DFT results

Within r2SCAN+rVV10, the (100) surface of Na4TlI5 (Immm) (9.1 Å film) is found to have a surface energy of 0.29 J/m2.